First-principles data

compound	space group	case	method	wavenumber of the lowest-lying q = 0 optical phonon computed with an ML potential (negative for an unstable mode) [cm⁻¹]	highest zone-centre mode wavenumber from an ML force field neglecting LO/TO splitting [cm⁻¹]	phonon ω$_{min}$ over cell-doubling q (ML potential, < 0 if imaginary) [cm⁻¹]	wavenumber of the largest imaginary mode from a machine-learned force field (written as negative, 0 if absent) [cm⁻¹]	highest phonon wavenumber calculated with a machine-learning force field [cm⁻¹]	MLIP-predicted mean phonon wavenumber [cm⁻¹]
Ca$_{23}$ZnZr$_{4}$O$_{32}$	Amm2	element: Zn	a learned potential, harmonic, on a structure that the potential relaxed and DFT didn't	64	626	52	0	656	318
PdZr7O16	P1	-	a learned potential, harmonic, on a structure that the potential relaxed and DFT didn't	117	765	85	0	804	387
Zn$_{24}$Ga$_{24}$PO$_{24}$N$_{23}$	Cm	-	a learned potential, harmonic, on a structure that the potential relaxed and DFT didn't	87	750	73	0	777	369
ScZr2Bi	Cmcm	-	a learned potential, harmonic, on a structure that the potential relaxed and DFT didn't	50	221	25	0	221	137